At the r2SCAN+rVV10 level, a loss peak (mostly the O-H stretch of weakly hydrogen-bonded OH bonded to Si; the higher in wavenumber of 2 such) in the infrared difference spectrum (after less before, reacting groups only, field normal to the surface, 20 cm-1 line width) of the step O-H* + SiMe3(NC4H8) → O-SiMe2(NC4H8)* + CH4 on α-cristobalite SiO2(101) surface with 4.9 single silanol groups per nm² (1.6 nm² cell) (remark: not checked against measurements; the product may have lower forms) shows an IR int. loss (normalized per cell, height-matched single line) of 8.4 km/mol.